formula; space group; case; method; remark; result
adsorbate-free Ge(100) with buckled Ge-Ge dimers in a p(2×2) arrangement; -; "surface Ge atom (bonded to 3 Ge, and to Ta of the adsorbate; 0.2 Å below the adsorbate-free surface's top heavy atom) beside the adsorbed product of the step Ta(NMe2)5 → Ta(NMe2)4* + NMe2*, θ = 0.78 nm⁻²"; r2SCAN ΔSCF on r2SCAN+rVV10 geometries; "its lab check passed, but had no case like this; a 3p hole stands in for the 3d one; the product may have lower forms"; "core-level Ge 3d5/2 binding energy (from the vacuum level of the adsorbate-free surface, calibrated to one measured line) 33.60 eV; core-level Ge 3d5/2 binding-energy shift (relative to the substrate's own line) -0.20 eV; initial-state part of the Ge 3d5/2 shift (relative to the substrate's own line) -0.22 eV; final-state (screening) part of the Ge 3d5/2 shift (relative to the substrate's own line) 0.02 eV"
gaseous ZnEt2; -; name: diethylzinc (DEZ); G0W0@ωB97X-D3(BJ)//ωB97X-D3(BJ); not checked against measurements; "binding energy of occupied level 14 (counted from the highest, with levels of like energy grouped) 19.9 eV; binding energy of occupied level 15 (counted from the highest, with levels of like energy grouped) 23.6 eV"
a-GaZnO (Ga:Zn = 5:1); -; "O atom (bonded to 2 Ga and 1 Zn; 2.35 Å from the defect) at interstitial H (charge -1; as H on metal; nearest metals Ga at 1.6 Å, Ga at 2.6 Å, Ga at 2.7 Å, Ga at 2.8 Å and Zn at 2.9 Å)"; r2SCAN; "not checked against measurements; a learned potential made the glass; usually not the lowest form at this charge; without the cell's charged background, about 0.2 eV higher per unit of positive charge; with the core hole its sign may differ"; "initial-state O 1s binding-energy shift (relative to its element's mean in the defect-free film) 0.01 eV; initial-state O 1s binding-energy shift (relative to the same atom without the defect) -0.16 eV"
trinickel aluminide; No. 221; bound S–vacancy pair, with the vacancy on the Ni site,; r2SCAN+rVV10 on rescaled r2SCAN geometries; "not checked against measurements; run without spin, though r2SCAN would give the crystal moments"; "log10 of the vacancies per host atom needed to trap half of the S (100 °C) -39.8; log10 of the vacancies per host atom needed to trap half of the S (400 °C) -23.0; log10 of the vacancies per host atom needed to trap half of the S (800 °C) -15.2"
GaN(0001) with 75 % F coverage relative to top-layer Ga; -; reaction Ga* + F* + SiI4(g) → GaI* + SiFI3(g) at a top Ga atom (originally bonded to 3 N and 3 F), cell area 1.40 nm²; HSE06-D3(BJ)//r2SCAN+rVV10; "not checked against measurements; the polar slab has an unscreened field"; reaction energy of the ligand's uptake -1.60 eV
a-InGaO (In:Ga = 1:1); -; "In atom (bonded to 5 O; to 6 O without the defect; 2.53 Å from the defect) at an O vacancy (charge +2; the missing O was bonded to 3 In and 1 Ga; nearest metals In at 2.4 Å, In at 2.5 Å, Ga at 2.7 Å, In at 2.7 Å and Ga at 3.2 Å)"; r2SCAN; "such values missed their lab check, which had only other elements; a learned potential made the glass; the structure isn't a minimum in HSE06"; "quadrupole coupling C_Q of ¹¹⁵In 279 MHz; field-gradient asymmetry η 0.12"
a-GaZnO (Ga:Zn = 2:1); -; O atom (neighbours Ga at 1.84 Å (which has 4 O), Ga at 1.86 Å (5 O), Ga at 1.96 Å (5 O)), pristine, quenched model 8, 1 eV broadening, energies calibrated against the measured ZnO peak; r2SCAN with a full core hole; "not checked against measurements; a learned potential made the glass"; "peak cross-section of the O K-edge absorption (1st of 3 peaks) 1.33 Mb; peak cross-section of the O K-edge absorption (2nd of 3 peaks) 0.77 Mb; peak cross-section of the O K-edge absorption (3rd of 3 peaks) 0.52 Mb"
a-GaZnO (Ga:Zn = 1:5); -; "interstitial H (charge 0; as H on metal; nearest metals Zn at 1.7 Å, Zn at 1.8 Å, Zn at 3.1 Å, Zn at 3.3 Å and Ga at 3.3 Å)"; HSE06; "not checked against measurements; a learned potential made the glass; the structure isn't a minimum in HSE06"; energy relative to the mean of the two neighbouring charge states (positive if this form is never stable, counting only the hydride at -1) 2.33 eV